DFT results

1. Pnma HfSi(110) on top of I4/mcm AgAuF4(110): r2SCAN+rVV10 (remark: this method failed a lab check: work of separation) separation work 4.18 J m⁻²
2. P31c Si3N4(10-10) on I4/mmm Na4OI2(001): r2SCAN+rVV10 separation work 0.65 J m⁻², shortest interatomic distance across the interface 2.39 Å, interfacial dipole 0.93 eV
3. Fm-3m HoAs(100) on Pm-3m LaPd3(100): r2SCAN+rVV10 separation work 2.69 J m⁻², shortest interatomic distance across the interface 2.77 Å, V_CPD -0.71 eV
4. Pnma LaYO3(001) on top of R-3m CsICl2(01-12): r2SCAN+rVV10 separation work 0.28 J m⁻², shortest interatomic distance across the interface 2.69 Å, interfacial dipole -0.84 eV
5. Pm-3n Nb3Te(100) on I4/mmm Y2BiO2(101): r2SCAN+rVV10 separation work 1.89 J m⁻², shortest interatomic distance across the interface 2.13 Å, V_CPD -0.11 eV
6. I-42d CuInTe2(001) on top of P4/nmm SnO(001): r2SCAN+rVV10 separation work 0.32 J m⁻², shortest interatomic distance across the interface 2.66 Å, interfacial dipole 1.45 eV
7. Fm-3m LaSb(100) on top of Pm-3m ZrIr3(100): r2SCAN+rVV10 separation work 2.87 J m⁻², shortest interatomic distance across the interface 2.64 Å, V_CPD -1.41 eV
8. R-3 CaSnF6(01-12) on Imma Zn2SnO4(101) [spinel (111)]: r2SCAN+rVV10 separation work 0.78 J m⁻², shortest interatomic distance across the interface 2.02 Å, interfacial dipole 1.91 eV
9. Pnnm PtGe2(010) on top of Fm-3m ScSb(100): r2SCAN+rVV10 separation work 1.26 J m⁻², shortest interatomic distance across the interface 2.81 Å, V_CPD 0.45 eV
10. Pm-3m CoAl(100) on top of Fm-3m MgO(100): r2SCAN+rVV10 (remark: this method failed a lab check: work of separation) separation work 1.55 J m⁻²
11. Au(001)/CoSi(001): r2SCAN+rVV10 ideal work of separation (W_sep) 2.59 J m⁻², work of adhesion (capped at twice the metal surface energy) 2.59 J m⁻², contact angle (CA) 30 °, equilibrium interface separation deq 1.95 Å
12. C2/c Nb2O5(100) on top of Pm-3m LaAlO3(110): r2SCAN+rVV10 separation work 1.24 J m⁻², shortest interatomic distance across the interface 1.93 Å, interfacial dipole 1.18 eV
13. Fd-3m ZrMo2(111) on top of R-3m Sr3P2O8(0001): r2SCAN+rVV10 (remark: this method failed a lab check: work of separation) separation work 1.47 J m⁻²
14. P63/mmc Pm(0001) on top of Pnma LaLuO3(111): r2SCAN+rVV10 (remark: this method failed a lab check: work of separation) separation work 1.65 J m⁻²
15. P212121 BaSiO3(001) on top of P63/mmc MoS2(0001): r2SCAN+rVV10 separation work 0.34 J m⁻², shortest interatomic distance across the interface 2.98 Å, interfacial dipole -0.48 eV
16. I-4 ZnIn2Se4(100) on R3m BaTiO3(11-20): r2SCAN+rVV10 separation work 0.35 J m⁻², shortest interatomic distance across the interface 2.12 Å, interfacial dipole 1.47 eV
17. R-3m HgIn(01-12) on top of P63/mmc Be(0001): r2SCAN+rVV10 separation work 1.44 J m⁻², shortest interatomic distance across the interface 2.55 Å, V_CPD -1.48 eV
18. P4/mmm TiAlN2(001) [rock salt (100)] on top of P63/m Si3N4(10-10): r2SCAN+rVV10 (remark: this method failed a lab check: work of separation) separation work 3.16 J m⁻²
19. Sr(111) on LaAlO3(11−20) (rhombohedral perovskite structure): r2SCAN+rVV10 (remark: this method failed its lab check) ideal work of separation (W_sep) 1.10 J m⁻², work of adhesion (capped at twice the metal surface energy) 0.86 J m⁻², contact angle (CA) 0 °
20. P63/mmc Hf(10-11) on top of Im-3m Na(100): r2SCAN+rVV10 separation work 1.23 J m⁻², shortest interatomic distance across the interface 3.20 Å, V_CPD 1.49 eV
21. Pnma CaSc2O4(001) on P-3m1 HfSe2(0001): r2SCAN+rVV10 separation work 0.39 J m⁻², shortest interatomic distance across the interface 2.90 Å, interfacial dipole -0.12 eV
22. Cmcm InVO4(011) on P63/mmc K3Sb(10-10): r2SCAN+rVV10 separation work 1.16 J m⁻², shortest interatomic distance across the interface 2.13 Å, interfacial dipole 2.71 eV
23. Fm-3m NiSi2(111) on top of Fm-3m Ba2MgWO6(111): r2SCAN+rVV10 (remark: this method failed a lab check: work of separation) separation work 1.10 J m⁻²
24. P42/mnm MgF2(100) on top of Fm-3m ZrO2(111): r2SCAN+rVV10 separation work 1.26 J m⁻², shortest interatomic distance across the interface 1.99 Å, interfacial dipole 0.30 eV